{"formula": "tetragonal InGa2Al2As5", "sg": "I-4m2, no. 119", "case": "-3% [110] uniaxial strain", "xc": "DFT-HSE06", "remark": "without LO-TO splitting", "highest-frequency Γ mode without LO–TO splitting [cm⁻¹]": 392}
{"formula": "tetragonal Nb2Tl", "sg": "I4/mmm, no. 139", "xc": "HISS", "cell volume per atom [Å³ per atom]": 19}
{"formula": "In2Ga3Sb3As2", "sg": "R3m", "xc": "DFT-PBEsol", "calculated VBM–CBM gap [eV]": 0.0}
{"formula": "rhombohedral ordered BeS0.2Te0.8", "sg": "R3m, no. 160", "xc": "SevenNet-l3i5 (machine-learned potential)", "minimum optical phonon frequency ω_min at the Γ point (imaginary modes negative) [cm⁻¹]": 44.87}
{"formula": "orthorhombic ordered Nb0.5Ta0.5Al", "sg": "Cmmm, no. 65", "xc": "DFT-r2SCAN", "mass per unit volume [g/cm^3]": 8.181, "mean nearest-neighbour distance [Å]": 2.822, "cell parameter a [Å]": 5.648, "b-axis lattice constant [Å]": 8.348, "lattice parameter c [Å]": 2.822, "mean Nb-site bond distance (CN = 12) [Å]": 2.866}
{"formula": "tetragonal LiBSe2", "sg": "I-42d, no. 122", "case": "under 1.5 GPa pressure", "xc": "DFT-r2SCAN", "remark": "without LO-TO splitting", "highest-frequency Γ mode without LO–TO splitting [cm⁻¹]": 618}
{"formula": "trigonal In2AlP2Sb", "sg": "P3m1, no. 156", "case": "cell parameters taken from In2GaP2Sb", "xc": "PET-OMat-S (machine-learned potential)", "minimum optical phonon frequency ω_min at the Γ point (imaginary modes negative) [cm⁻¹]": 40.67}
{"formula": "Heusler ZrPd2Sn", "xc": "DFT (LDA)", "cell volume per atom [Å³ per atom]": 17}
{"formula": "rhombohedral CdCN2", "sg": "R-3m, no. 166", "case": "biaxially strained by -0.5% in the (0001) plane", "xc": "DFT-PBEsol", "remark": "without LO-TO splitting", "highest-frequency Γ mode without LO–TO splitting [cm⁻¹]": 2022}
{"formula": "tetragonal NaLiCuPS4", "sg": "I-4, no. 82", "xc": "HSEsol", "Voigt–Reuss–Hill shear modulus [GPa]": 16.37, "E_VRH [GPa]": 43.62, "C11 [GPa]": 76.64, "C12 [GPa]": 35.43, "C13 [GPa]": 38.23, "C33 [GPa]": 40.54}
{"formula": "pyrochlore Lu2V2O7", "case": "under 6 GPa pressure", "xc": "DFT-PBEsol", "minimum optical phonon frequency ω_min at the Γ point (imaginary modes negative) [cm⁻¹]": -312.7}
{"formula": "Ti4CuAg", "sg": "P4/mmm", "case": "on the lattice of Ti4AuAg", "xc": "DFT-PBEsol", "mean nearest-neighbour distance [Å]": 2.790, "mean Cu-site bond distance (CN = 12) [Å]": 2.796}
{"formula": "tetragonal RbKLi2Se2", "sg": "P4mm, no. 99", "case": "biaxially strained by -3% in the (110) plane", "xc": "DFT-HSE06", "calculated VBM–CBM gap [eV]": 3.5}
{"formula": "orthorhombic ordered Sc0.75Ga0.25N", "sg": "Cmmm, no. 65", "xc": "WC", "calculated VBM–CBM gap [eV]": 0.4}
{"formula": "tetragonal Ti4Al3", "sg": "I4/mmm, no. 139", "case": "cell parameters taken from V4Al3", "xc": "DFT (LDA)", "electronic density of states near the Fermi level (within about 0.2 eV) [states/eV per atom]": 1.333}
{"formula": "monoclinic Sr3Ca3Ag4Zn2", "sg": "C2/m, no. 12", "xc": "DFT-PBEsol", "polycrystalline P-wave velocity [km s⁻¹]": 3.381, "S-wave velocity of the polycrystalline material [km s⁻¹]": 1.811, "Debye temperature (elastic) [K]": 203.0}